## In2AuPd (Fm-3m)
PBEsol results
formation energy: -0.3 eV per atom

## Zn3Ru6TaZr2 (Cmmm)
mBEEF results
remark: doubtful: it includes the strain energy of another functional's geometry
formation energy: -0.3 eV per atom

## In2B2As3Sb (Cm)
PBEsol results
formation energy: 0.2 eV per atom

## Pt2Ni2Ti (C2/m)
r2SCAN results
formation energy: -0.5 eV per atom